DFT results

Q: What does HSE06 hybrid DFT give for Zn₆Sb₃AsO₁₂ (Pc, monoclinic) (remark: doubtful: it includes the strain energy of another functional's geometry)?
A: The energy relative to the composition-weighted average of Zn₃As₂O₆ and Zn₃Sb₂O₆ in their P21/c forms is -0.548 meV per atom.